Formula; Symmetry; System; Method; Bulk elastic modulus [GPa]
Tl3TaSe4; I-43m; -; r2SCAN+rVV10; 26
CoNiH₂; No. 123; treated as non-magnetic; r²SCAN; 236
MnZnSb; No. 11; -; r2SCAN+rVV10; 62